Within DFT-r2SCAN, Ti3PtGa2 (P4/mmm) is found to have a bulk modulus of 146 GPa.